Simulation summary

crystal & symmetry & functional & volume per atom [Å^3/atom] \\
\hline
IrNi5CuPd & Immm & MACE-MPA-0 (machine-learned potential) & 12.2 \\